Computed values

Calculations on HF-mediated Si–O bond scission in the SiO2 model cluster Si(OSiH3)2F-OSiH3 in water (extra explicit waters: 3, etchant: 1 M, mechanism: associative) with ωB97M-V/SMD//B3LYP-D4 (remark: this method missed its lab check; the change with temperature is unreliable) yield a Δ‡G at 80 °C (greatest increase from the reactants or any preceding local minimum) of 51.6 kJ mol⁻¹ and a log10 of the reaction rate per bond in 1/s from the Eyring equation at 80 °C with 1 M etchant of 5.2.

Calculations on HBr-mediated Ga–As bond scission in the GaAs model cluster GaCl2(H2O)-AsH2 in water (pathway with the new ligand coordinating to the metal first, 3 additional explicit waters, preformed etchant complex at 1 mol/L) with ωB97M-V/SMD//B3LYP-D4 (remark: this method missed its lab check; the change with temperature is unreliable; the metal has fewer neighbors than in many solids, so may react far more easily than its film; the metal may hold too few waters; ωB97M-V's barriers on metals are below measured ones) yield a Δ‡G at 80 °C (greatest increase from the reactants or any preceding local minimum) of 57.3 kJ mol⁻¹ and a log10 of the reaction rate per bond in 1/s from the Eyring equation at 80 °C with the preassociated etchant complex at 1 M of 4.4.

With ωB97M-V/SMD//B3LYP-D4, we obtain for H3PO4-promoted Si–N hydrolysis of the silicon nitride model cluster Si(NH2)(OH)2-NHSiH3 in water (extra explicit waters: 3, etchant: 1 M, mechanism: associative) (remark: this method missed its lab check; the change with temperature is unreliable; probably overstates the barrier, as another protonated group would leave first; ωB97M-V's Si-N barriers are far below those from measured etch rates) a Δ‡G at 80 °C (greatest increase from the reactants or any preceding local minimum, counting those off the path) of 44.8 kJ mol⁻¹, a log10 of the reaction rate per bond in 1/s from the Eyring equation at 80 °C with 1 M etchant of 6.2, a Δ‡G at 160 °C (greatest increase from the reactants or any preceding local minimum, counting those off the path) of 44.5 kJ mol⁻¹ and a log10 of the reaction rate per bond in 1/s from the Eyring equation at 160 °C with 1 M etchant of 7.6.

Calculations on the acid hydrolysis of the Si–F bond in Si(SiH3)3–F (a cluster model of halogen-etched silicon) by H3O⁺ in aqueous solution (direct mechanism with no adduct intermediate, 3 additional explicit waters, etchant concentration 1 mol/L) with ωB97M-V/SMD//B3LYP-D4 (remark: this method missed its lab check; the change with temperature is unreliable; a structure keeps a stray imaginary mode; rough, as its top isn't a saddle; probably too high, as the hydronium must stay beside the bond) yield a Δ‡G at 80 °C (greatest increase from the reactants or any preceding local minimum) of 101.3 kJ mol⁻¹, a log10 of the reaction rate per bond in 1/s from the Eyring equation at 80 °C with 1 M etchant of -2.1, a Δ‡G at 160 °C (greatest increase from the reactants or any preceding local minimum) of 115.9 kJ mol⁻¹ and a log10 of the reaction rate per bond in 1/s from the Eyring equation at 160 °C with 1 M etchant of -1.0.

Calculations on the cleavage by aqueous HF of the Ge–N bond in a Ge(OH)3-NH2 cluster modeling the oxidized surface of germanium nitride (extra explicit waters: 3, etchant: 1 M, mechanism: associative) with ωB97M-V/SMD//B3LYP-D4 (remark: this method missed its lab check; the change with temperature is unreliable; a structure keeps a stray imaginary mode) yield a Δ‡G at 80 °C (greatest increase from the reactants or any preceding local minimum) of 34.4 kJ mol⁻¹ and a log10 of the reaction rate per bond in 1/s from the Eyring equation at 80 °C with 1 M etchant of 7.8.

Calculations on H3PO4-promoted Si–N hydrolysis of the silicon nitride model cluster Si(NH2)2F-NH2 in water (extra explicit waters: 3, etchant: 1 M, mechanism: associative) with ωB97M-V/SMD//B3LYP-D4 (remark: this method missed its lab check; the change with temperature is unreliable; ωB97M-V's Si-N barriers are far below those from measured etch rates) yield a Δ‡G at 80 °C (greatest increase from the reactants or any preceding local minimum, counting those off the path) of 100.2 kJ mol⁻¹, a log10 of the reaction rate per bond in 1/s from the Eyring equation at 80 °C with 1 M etchant of -2.0, a Δ‡G at 160 °C (greatest increase from the reactants or any preceding local minimum, counting those off the path) of 101.6 kJ mol⁻¹ and a log10 of the reaction rate per bond in 1/s from the Eyring equation at 160 °C with 1 M etchant of 0.7.

With ωB97M-V/SMD//B3LYP-D4, we obtain for the aqueous cleavage of the As-O bond of As(OH)2-OAs(OH)2 (a cluster model of the native oxide of a III-V compound of As) by HF (direct mechanism with no adduct intermediate, 3 additional explicit waters, etchant concentration 1 mol/L) (remark: this method missed its lab check; the change with temperature is unreliable) a Δ‡G at 80 °C (greatest increase from the reactants or any preceding local minimum) of 85.1 kJ mol⁻¹ and a log10 of the reaction rate per bond in 1/s from the Eyring equation at 80 °C with 1 M etchant of 0.3.

Calculations on H3PO4-mediated Si–O bond scission in the SiO2 model cluster SiF3-OSi(OH)3 in water (extra explicit waters: 3, etchant: 1 M, mechanism: associative) with ωB97M-V/SMD//B3LYP-D4 (remark: this method missed its lab check; the change with temperature is unreliable) yield a Δ‡G at 80 °C (greatest increase from the reactants or any preceding local minimum) of 54.4 kJ mol⁻¹, a log10 of the reaction rate per bond in 1/s from the Eyring equation at 80 °C with 1 M etchant of 4.8, a Δ‡G at 160 °C (greatest increase from the reactants or any preceding local minimum) of 74.3 kJ mol⁻¹ and a log10 of the reaction rate per bond in 1/s from the Eyring equation at 160 °C with 1 M etchant of 4.0.

Calculations on the aqueous oxidation of the Ge-Ge bond of GeH(GeH3)(SiH3)-GeH3 (a cluster model of SiGe) by peracetic acid (extra explicit H2O: 3, etchant: 1 mol/L, mechanism: one-step oxidation) with ωB97M-V/SMD//B3LYP-D4 (remark: this method missed its lab check; the change with temperature is unreliable; B3LYP-D4 and ωB97M-V disagree, so the saddle may be misplaced; probably too high, as this functional overestimates saddles with a long O-O bond; ωB97M-V's barriers for Ge and SiGe are far above those from measured etch rates) yield a Δ‡G at 80 °C (greatest increase from the reactants or any preceding local minimum) of 163.8 kJ mol⁻¹ and a log10 of the reaction rate per bond in 1/s from the Eyring equation at 80 °C with 1 M etchant of -11.4.

Calculations on Si-N bond breaking in silicon nitride (modeled by the cluster Si(NH2)2F-NHSiH3) by an aqueous HF/HOAc etchant (3 additional explicit water molecules, 1 M preassociated etchant, associative pathway) with ωB97M-V/SMD//B3LYP-D4 (remark: this method missed its lab check; the change with temperature is unreliable; probably overstates the barrier, as another protonated group would leave first; ωB97M-V's Si-N barriers are far below those from measured etch rates) yield a Δ‡G at 80 °C (greatest increase from the reactants or any preceding local minimum, counting those off the path) of 50.6 kJ mol⁻¹ and a log10 of the reaction rate per bond in 1/s from the Eyring equation at 80 °C with the preassociated etchant complex at 1 M of 5.4.

With ωB97M-V/SMD//B3LYP-D4, we obtain for the aqueous cleavage of the Si-O bond of Si(OH)3-OSiH3 (a cluster model of SiO2) by two HF (3 further explicit waters, etchant at 1 mol/L, its parts already together, associative path) (remark: this method missed its lab check; the change with temperature is unreliable) a Δ‡G at 80 °C (greatest increase from the reactants or any preceding local minimum) of 68.7 kJ mol⁻¹ and a log10 of the reaction rate per bond in 1/s from the Eyring equation at 80 °C with the preassociated etchant complex at 1 M of 2.7.

With ωB97M-V/SMD//B3LYP-D4, we obtain for the reaction Si(SiH3)2(OH)-SiH3 + H2O (Si-Si cleavage, aqueous, Si cluster model) (direct pathway with no adduct intermediate, in pure water, 2 extra water molecules treated explicitly) (remark: this method missed its lab check; the change with temperature is unreliable) a Δ‡G at 80 °C (greatest increase from the reactants or any preceding local minimum) of 129.5 kJ mol⁻¹, a log10 of the Eyring rate constant per bond (s⁻¹) in pure water at 80 °C of -6.3, a Δ‡G at 160 °C (greatest increase from the reactants or any preceding local minimum) of 144.3 kJ mol⁻¹ and a log10 of the Eyring rate constant per bond (s⁻¹) in pure water at 160 °C of -4.4.

With ωB97M-V/SMD//B3LYP-D4, we obtain for hydrolysis of the Ge–Sn bond in the GeSn cluster model GeF3-SnH3 by H2O in aqueous solution (neat H₂O, associative path, 3 added explicit H₂O) (remark: this method missed its lab check; the change with temperature is unreliable) a Δ‡G at 80 °C (greatest increase from the reactants or any preceding local minimum) of 182.5 kJ mol⁻¹, a log10 of the Eyring rate constant per bond (s⁻¹) in pure water at 80 °C of -14.1, a Δ‡G at 160 °C (greatest increase from the reactants or any preceding local minimum) of 198.2 kJ mol⁻¹ and a log10 of the Eyring rate constant per bond (s⁻¹) in pure water at 160 °C of -10.9.

With ωB97M-V/SMD//B3LYP-D4, we obtain for the aqueous cleavage of the Si-N bond of Si(NH2)2F-NH2 (a cluster model of silicon nitride) by F⁻ (3 further explicit waters, etchant at 1 mol/L, associative path) (remark: this method missed its lab check; the change with temperature is unreliable; ωB97M-V's Si-N barriers are far below those from measured etch rates) a Δ‡G at 80 °C (greatest increase from the reactants or any preceding local minimum) of 87.5 kJ mol⁻¹ and a log10 of the reaction rate per bond in 1/s from the Eyring equation at 80 °C with 1 M etchant of -0.1.

With ωB97M-V/SMD//B3LYP-D4, we obtain for rupture of the silicon–oxygen bond of the low-k organosilicate model compound Si(CH3)3-OH by H3PO4 in an aqueous medium (direct mechanism with no adduct intermediate, 3 additional explicit waters, etchant concentration 1 mol/L) (remark: this method missed its lab check; the change with temperature is unreliable; a structure keeps a stray imaginary mode) a Δ‡G at 80 °C (greatest increase from the reactants or any preceding local minimum) of 94.9 kJ mol⁻¹, a log10 of the reaction rate per bond in 1/s from the Eyring equation at 80 °C with 1 M etchant of -1.2, a Δ‡G at 160 °C (greatest increase from the reactants or any preceding local minimum) of 107.8 kJ mol⁻¹ and a log10 of the reaction rate per bond in 1/s from the Eyring equation at 160 °C with 1 M etchant of 0.0.

Calculations on aqueous Si-Br bond hydrolysis in the halogen-etched Si model cluster Si(SiH3)3-Br (neat H₂O, associative path, 3 added explicit H₂O) with ωB97M-V/SMD//B3LYP-D4 (remark: this method missed its lab check; the change with temperature is unreliable; rough, as its top isn't a saddle) yield a Δ‡G at 80 °C (greatest increase from the reactants or any preceding local minimum) of 29.1 kJ mol⁻¹, a log10 of the Eyring rate constant per bond (s⁻¹) in pure water at 80 °C of 8.6, a Δ‡G at 160 °C (greatest increase from the reactants or any preceding local minimum) of 39.4 kJ mol⁻¹ and a log10 of the Eyring rate constant per bond (s⁻¹) in pure water at 160 °C of 8.2.